DD-RSH-CAM predicts that elpasolite (K2NaAlF6) has a computed energy gap of 14.28 eV. r²SCAN+rVV10 predicts that Li2WO4·H2O (space group Pna21) has a computed energy gap of 5.42 eV. HSEsol gives Cu2SiSe3 (space group Cc) a computed energy gap of 1.54 eV. DFT (r2SCAN) predicts that Y3CoPd2Pb3 (space group P-62m) has a computed energy gap of 0.00 eV. hybrid DFT (HSE06) gives MnAs (space group Fm-3m) a computed energy gap of 0.00 eV. When MnAs (P63/mmc) is measured, the band gap is 0 eV (metallic, no gap). DFT (r2SCAN) predicts that CsAgF3 (space group I4/mcm) has a computed energy gap of 0.22 eV. hybrid DFT (HSE06) predicts that ThNI (space group P4/nmm) has a computed energy gap of 3.76 eV. hybrid DFT (HSE06) predicts that CsCaCl3 (space group P63/mmc) has a computed energy gap of 6.47 eV. DFT (r2SCAN) gives Cs2Au2SnS4 (space group Fddd) a computed energy gap of 2.41 eV. hybrid DFT (HSE06) predicts that Rb2TeO3 (space group P-3m1) has a computed energy gap of 4.82 eV. DD-r²SCANH with spin-orbit coupling predicts that Ba(BrO3)2 (space group Fdd2) has a computed energy gap of 8.16 eV. DFT (PBE) predicts that Lu2Zr2BS3 (space group P-3m1) has a computed energy gap of 0.00 eV.